Within DFT (PBEsol), tetragonal BeCdSn$_2$As$_4$ (I$\bar{4}$) is found to have a volume of 24.7 Å³ per atom. hexagonal Zn$_2$Mo$_3$O$_8$ (P6$_3$mc) was studied in MS0 (remark: doubtful: it includes the strain energy of another functional's geometry), where its heat of formation equals -1.84 eV/atom. monoclinic Ag$_2$Au$_2$Sn (Cm) was studied in DFT (r2SCAN), where its computed bandgap energy equals 0.00 eV. Mg4Y5Zn (P4/mmm) was studied in vdW-DF3-opt1, where its heat of formation equals -0.15 eV/atom. InGa7 (I4/mmm) was studied in PET-OMat-S (machine-learned potential) (remark: doubtful: it relaxed to a cell whose proportions differ from the given one's by over 8%), where its volume equals 20.4 Å³ per atom. Within DFT (r2SCAN), monoclinic Ta$_2$Pt$_4$Ni$_3$ (C2/m) is found to have a density of states N(E) averaged over approximately E$_F$ ± 0.2 eV of 0.714 states/eV per atom. Within DFT (PBEsol), a (010) film of NbW2Mo (about 9 Å thick (on the ordered crystal's own axes), with V for the outermost Mo) is found to have a workfunction of 4.70 eV. In the lab, undoped Bi2SrO6 (PbSb2O6 type, P-31m) shows a band gap of 1.93 eV. Within hybrid DFT (HSE06), an Al dopant on a Bi site in Bi2SrO6 (No. 162) (1/6 substitution) is found to have a computed width of the largest electronic gap close to E$_F$ of 0.871 eV, a computed E$_{gap}$ (HOMO-LUMO) of 0.578 eV, a total spin magnetic moment of the cell of 2 μB and a largest atomic spin magnetic moment of 0.307 μB. $\mathrm{Cu_{Ti}}$ (12-fold site) in tetragonal Ti$_5$Te$_4$ (I4/m) (substitution level 1/15) was studied in hybrid DFT (HSE06), where its ΔE$_{sub}$ equals 0.94 eV. a rhombohedral BaLaNO(11$\bar{2}$0) slab (R3m) (d$_{slab}$ = 5.7 Å) was studied in PBEsol+D3, where its IP equals 2.23 eV. orthorhombic ZrNbSi (Pnma) was studied in DFT (r2SCAN), where its volume equals 18.0 Å³ per atom. Within DFT (r2SCAN), neutral $\mathrm{Vac_{Ge}}$ (site 2 of 3) in rhombohedral Sn$_3$Si$_4$Ge$_7$ (R3) (28-site supercell) (remark: doubtful: a label or description may not fit the structure that was computed) is found to have an average outward displacement of the defect's nearest neighbors of -0.670 Å and a maximum host-atom displacement Δr$_{max}$ of 2.524 Å. Within WC, orthorhombic ordered Cd$_{0.75}$Hg$_{0.25}$Se$_{0.5}$S$_{0.5}$ (Amm2) is found to have an orientationally averaged effective hole mass (harmonic average) of 0.150 m₀ and an energy of mixing ΔE$_{mix}$ (reference states: Cd$_3$HgS$_4$ and Cd$_3$HgSe$_4$, both in space group Amm2) of 4.504 meV atom⁻¹. Within hybrid DFT (HSE06), tetragonal CaMgSb (I4/mmm) is found to have a density of states N(E) averaged over approximately E$_F$ ± 0.2 eV of 0.178 states/eV per atom. Within hybrid DFT (HSE06), a hexagonal Sc$_2$InSe(11$\bar{2}$0) slab (P6$_3$/mmc) (d$_{slab}$ = 7.3 Å) (remark: doubtful: it includes the strain energy of another functional's geometry) is found to have a surface energy per unit area of 0.97 J/m². PbTe3 (P4/nmm) was studied in DFT (r2SCAN), where its unit cell dimension a equals 4.497 Å and its c-axis lattice parameter equals 13.34 Å. Within DFT (r2SCAN), a tetragonal NiAu$_2$In(100) slab (I4/mmm) (d$_{slab}$ = 8.1 Å) is found to have a workfunction of 4.69 eV. Neutral $\mathrm{Se_{Te}}$ in monoclinic Pt$_3$S$_2$Se$_2$Te$_2$ (C2/m) (27-site supercell) was studied in HSE06+D3(BJ), where its density of states N(E) averaged over approximately E$_F$ ± 0.4 eV equals 0.142 states/eV per atom. Within DFT (r2SCAN), neutral $\mathrm{Vac_{Br}}$ (site 1 of 2) in tetragonal CsCuBr$_3$ (I4/mmm) (30-site supercell) is found to have a largest atomic spin magnetic moment of 0.290 μB. Within DFT (PBEsol), rhombohedral InGa$_2$Al$_3$SbP$_5$ (R3) is found to have a m$_e$* of 0.13 m₀. RbKScSbTe4 (P2/m) was studied in DFT (r2SCAN), where its volume equals 35.3 Å³ per atom. The (11-20) surface of Ni3Fe (R-3m) (4.9 Å film) was studied in DFT (PBEsol), where its avg. NN distance r$_{NN}$ equals 2.373 Å, its height difference between the highest and lowest nuclei in the film equals 3.625 Å and its minimum nearest-neighbour distance equals 2.357 Å. tetragonal ordered Mg$_{0.5}$Zn$_{0.5}$La (P4/mmm) was studied in MACE-MPA-0 (machine-learned potential), where its heat of formation equals -0.22 eV/atom. The (001) surface of LaRhGe (C2/m) (15.6 Å film) was studied in r²SCAN+SOC (remark: doubtful: it includes the strain energy of another functional's geometry), where its surface energy per unit area equals 0.87 J/m².